First-principles data

crystal & space group & case & method & remark & result \\
\hline
ordered BaZn0.5Hg1.5AlGe & C2 & - & PET-OMat-S (machine-learned potential) & - & volume per atom 25.3 Å3/atom \\
Sb2AsS2 & C2/m & Ir substituting for Sb (5-fold site), 1 in 12 & M11 & - & computed widest DOS gap near the Fermi level E_F 4.868 eV; computed energy separation between the highest filled and lowest empty states 4.868 eV \\
Cr3Ni & Pm-3n & Au substituting for Ni, 1 in 8 & r2SCAN+rVV10 & - & average DOS within approximately ±0.4 eV of the Fermi level 1.286 states/eV per atom \\
ordered Hf0.25Zr0.75S1.75Se0.25 & P3m1 & La_Zr center (site 1 of 3), 1-in-9 replacement & TASK & doubtful & computed widest DOS gap near the Fermi level E_F 0.991 eV \\
O8W2Zr & P-3m1 & - & r2SCAN+D3(BJ) & - & lowest zone-center optical phonon frequency (negative if imaginary) 27.80 cm-1 \\
Ti2IrPdCu2Al2 & P-4m2 & Li substituting for Pd, 1 in 4 & r²SCAN & - & average DOS within approximately ±0.4 eV of the Fermi level 0.515 states/eV per atom \\
ordered W0.5Mo0.5S1.25Se0.75 & Cm & - & r2SCAN+D3(BJ) & - & a 25.99 Å; lattice constant b 3.216 Å; unit cell dimension c 5.566 Å; lattice parameter β (conventional cell) 101.9 deg \\
Pd2Ta & Immm & - & rev-vdW-DF2 & - & average DOS within approximately ±0.2 eV of the Fermi level 0.585 states/eV per atom; ⟨v_F⟩ 5.147 10⁵ m/s \\
L12 TiIr3 & Pm-3m & Sc substituting for Ti, 1 in 8 & PET-MAD-S 1.6 (machine-learned potential) & - & substitutional energy 0.35 eV \\
Al2MgO4 & I4_1/amd & - & HSEsol & - & computed widest DOS gap near the Fermi level E_F 7.099 eV; computed energy separation between the highest filled and lowest empty states 7.099 eV \\
Au2Tm & I4/mmm & - & PBEsol+SOC & - & average DOS within approximately ±0.2 eV of the Fermi level 3.038 states/eV per atom; largest local magnetic moment (spin contribution) 1.273 μ_B; maximum magnitude of the site-projected orbital moment 2.446 μ_B \\
Hf3NbAl8 & R3m & - & r²SCAN & - & average DOS within approximately ±0.4 eV of the Fermi level 0.393 states/eV per atom \\
2H-NbS2 & P63/mmc & Sc substituting for Nb, 25% Sc & LDA (VWN) & - & average DOS within approximately ±0.4 eV of the Fermi level 0.690 states/eV per atom \\
Ca5CdCu2 & I4/mcm & neutral V_Cd center, 32-atom supercell & SG4 & - & average DOS within approximately ±0.4 eV of the Fermi level 0.740 states/eV per atom \\
Au5Ba2Pt5 & Pmmm & - & AM05 & doubtful: it includes the strain energy of another functional's geometry & ΔE_f -0.44 eV/atom \\
TiBi4 & C2/c & (001) surface, 9.0 Å film & r2SCAN+SOC & doubtful: it includes the strain energy of another functional's geometry & E_surf 0.42 J/m² \\